First-principles data

When the (11-20) surface of GaAl3P2As2 (space group P3m1) (5.9 Å film) is calculated with HISS, the CBM depth below vacuum is 4.28 eV.
When the (100) face of NaAgN2O4 (space group Fdd2) (5.8 Å thin film) is calculated with DFT-HSE06 (remark: doubtful: the cells may differ in a second way, such as a distortion that only some of them made, so their differences needn't come from the stated change), the CBM depth below vacuum is 2.94 eV.
We ran HISS on Se on the Cl site in a sheet of ZrBrCl (dopant: Se, 12.5%) (remark: doubtful) and found that its CBM depth below vacuum is 3.86 eV.
We ran DFT-HSE06 on the (010) face of CdZn3Te4 (space group Cm) (10.9 Å thin film) and found that its CBM depth below vacuum is 3.31 eV.